Calculated properties

## V4Fe5Zn (space group P4/mmm)
r²SCAN results
average Bader charge of V: 0.83 e
average Bader charge of Fe: -0.63 e
average Bader charge of Zn: -0.17 e